DFT results

| Crystal | Symmetry | System | Theory | Remark | Surface energy γ [J/m^2] | expt. |
|---|---|---|---|---|---|---|
| Cd<sub>3</sub>STe<sub>2</sub> | I-4m2 | (1 0 0)-oriented surface, film thickness 9.1 Å | PET-MAD-S 1.6 (machine-learned potential) | - | 0.29 | - |
| CrTiC<sub>2</sub> | R-3m | (11-20)-oriented surface, film thickness 4.4 Å | DFT (LDA) | doubtful: it includes the strain energy of another functional's geometry | 3.48 | - |
| MnP-type NiSi | Pnma | (001) surface, 5.6 Å film | PET-OMat-S (machine-learned potential) | - | 1.79 | - |
| V<sub>2</sub>CN | P4/mmm | (1 1 0)-oriented surface, film thickness 8.3 Å | DFT (LDA) | - | 1.65 | - |
| PtTiSi<sub>2</sub> | Pmn2<sub>1</sub> | (1 0 0)-oriented surface, film thickness 6.0 Å | PET-OMAD-S (machine-learned potential) | - | 1.33 | - |
| NaTl-type LiCd | Fd-3m | (111) surface, 11.5 Å film | PET-OMat-S (machine-learned potential) | - | 0.90 | - |
| MoHfN<sub>2</sub> | P-6m2 | (11-20)-oriented surface, film thickness 8.9 Å | DFT-PBE | - | 2.03 | - |
| WNbGe<sub>2</sub>Si<sub>2</sub> | Cm | (0 1 0)-oriented surface, film thickness 9.8 Å | DFT-PBEsol | - | 2.50 | - |
| BiSeCl | Pnma | (010) surface, 4.2 Å film | PBEsol+D3(BJ) | doubtful: it includes the strain energy of another functional's geometry | 0.46 | - |
| zinc-blende gallium bismide | F-43m | (1 1 0)-oriented surface, film thickness 4.5 Å | DFT-PBEsol | - | 0.36 | - |
| zirconium oxide | P4<sub>2</sub>/nmc | (1 0 0)-oriented surface, film thickness 8.9 Å | MACE-MPA-0 (machine-learned potential) | - | 1.26 | ZrO2 (tetragonal, P42/nmc): mean surface energy = 0.9 J/m² (powder, nanostructure, surface enthalpy, nanocrystalline, area from XRD crystallite size, oxide melt solution calorimetry) |
| Fe<sub>2</sub>RbAs<sub>2</sub> | I4/mmm | (1 0 1)-oriented surface, film thickness 3.6 Å | MACE-MPA-0 (machine-learned potential) | - | 0.82 | - |
| ordered Mg<sub>0.5</sub>Zn<sub>0.5</sub>O | P3m1 | (11-20)-oriented surface, film thickness 8.2 Å | PET-OMat-S (machine-learned potential) | - | 1.13 | - |
| AuLa | Cmcm | (0 1 0)-oriented surface, film thickness 11.4 Å | DFT-PBEsol | - | 0.81 | - |
| MoAlB MAB phase | Cmcm | (001) surface, 4.6 Å film | DFT-r2SCAN | doubtful: it includes the strain energy of another functional's geometry | 2.92 | - |
| α-germanium monotelluride | R3m | (11-20)-oriented surface, film thickness 4.2 Å | DFT (LDA) | doubtful: it includes the strain energy of another functional's geometry | 0.40 | - |
| ordered Sc<sub>0.5</sub>Al<sub>0.5</sub>N | Pna2<sub>1</sub> | (0 1 0)-oriented surface, film thickness 13.7 Å | r2SCAN+rVV10 | - | 2.09 | - |
| rock-salt rubidium fluoride | - | (0 0 1)-oriented surface, film thickness 23.0 Å | DFT-r2SCAN | - | 0.19 | - |
| lithium indate | I4<sub>1</sub>/amd | (1 0 0)-oriented surface, film thickness 4.3 Å | PBE+rVV10L | doubtful: it includes the strain energy of another functional's geometry | 0.80 | - |
| yttrium tetraboride | P4/mbm | (1 0 0)-oriented surface, film thickness 10.5 Å | DFT-r2SCAN | doubtful: it includes the strain energy of another functional's geometry | 2.63 | - |
| tin antimonide | P4/mmm | (1 0 0)-oriented surface, film thickness 12.4 Å | DFT (LDA) | doubtful: it includes the strain energy of another functional's geometry | 0.56 | - |
| Ni | Fm-3m | (111) surface, 9.9 Å film | DFT-PBE | doubtful: it includes the strain energy of another functional's geometry | 1.89 | Ni (Fm-3m): mean surface energy = 1.94 J/m² (at melting point, in vacuum, zero creep) |
| Te | Pm-3m | (111) surface, 7.3 Å film | DFT-r2SCAN | doubtful: it includes the strain energy of another functional's geometry | 0.58 | - |
| pyrite-type PtBi2 | Pa-3 | (001) surface, 6.7 Å film | DFT-r2SCAN | doubtful: it includes the strain energy of another functional's geometry | 0.62 | - |
| orthorhombic tungsten diphosphide | - | (0 1 0)-oriented surface, film thickness 16.8 Å | PET-OMAD-S (machine-learned potential) | - | 1.45 | - |
| Ca2PbO4 | Pbam | (010) surface, 5.0 Å film | PBE+D3 | doubtful: it includes the strain energy of another functional's geometry | 1.40 | - |
| LaAlGe | I41md | (110) surface, 7.7 Å film | DFT-PBE | - | 0.95 | - |
| 2H-gold | - | (0001)-oriented surface, film thickness 12.2 Å | DFT (LDA) | doubtful: it includes the strain energy of another functional's geometry | 1.11 | Au (fcc, Fm-3m): mean surface energy = 1.4 J/m² |
| WNb<sub>2</sub> | Fmmm | (0 0 1)-oriented surface, film thickness 13.7 Å | DFT-PBE | doubtful: it includes the strain energy of another functional's geometry | 2.10 | - |
| D1a Ni<sub>4</sub>W | - | (1 1 0)-oriented surface, film thickness 4.0 Å | MEAM (force field) | - | 2.00 | - |
| δ-titanium dihydride | - | (1 1 0)-oriented surface, film thickness 9.3 Å | RPBE | doubtful: it includes the strain energy of another functional's geometry | 1.60 | - |
| Co<sub>2</sub>MoB<sub>4</sub> | Immm | (0 0 1)-oriented surface, film thickness 18.5 Å | DFT-PBEsol | - | 2.66 | - |